Computed values

Calculations on Ca-doped polar orthorhombic HfO₂ (Pca2₁) with Ca on 6.25% of cation sites and charge-compensating vacancies on 3.12% of O sites (+2% biaxially strained (001) film, disorder represented by a single Hf₃₀Ca₂O₆₂ SQS, concerted polarization flip, polar and spacer layers exchanging roles) with r2SCAN+rVV10 (remark: not checked against measurements) yield an activation barrier for ferroelectric switching of 33.2 meV per formula unit, an energy of the polarization-reversed state with respect to the starting state, for a fixed dopant arrangement of 30.8 meV per formula unit and a Ps along c (ΔP/2) of 39.0 μC/cm². Calculations on ZrO₂:(La,Nb) in the polar Pca2₁ phase, on 6.25% and 6.25% of cation sites respectively ((001)-oriented film at -2% epitaxial strain, biaxial, one Zr₂₈La₂Nb₂O₆₄ special quasirandom structure, uniform switching through the Pbcm phase, oxygen ions passing through the cation planes) with HSE06 on r2SCAN+rVV10 geometries (remark: not checked against measurements) yield an activation barrier for ferroelectric switching of 127.4 meV per formula unit.